Calculated properties

DFT (r2SCAN) predicts that Ta9MoNb2C6 (P3m1) (middle pair) has a D(E) averaged from about 0.4 eV below to about 0.4 eV above EF of 0.301 states/eV per atom.